Compound, Space group, Functional, Remark, Result, expt.
WO2Cl2 (tungsten(VI) dichloride dioxide), "Cc, No. 9", r2SCAN+D4, -, formation energy per atom -1.81 eV/atom, WO2Cl2 (phase not stated): formation enthalpy = -186.5 kcal/mol (298 K)
H2Hf4N5, "P-3m1, No. 164", DFT-PBEsol, -, magnetic moment per atom 0.00 μB/atom, -
B3Hf2Pb3Zr2, "P3m1, No. 156", DFT (r2SCAN), the magnetic order is undecided, maximum local magnetic moment 0.08 Bohr magnetons; magnetization 0.03 T; modulus of the electron spin polarization P(EF) 22 %, -
PdSmSn, "P-62m, No. 189", DFT (r2SCAN), -, density ρ 9.26 g/cc; DOS(EF) 0.32 per eV per atom, -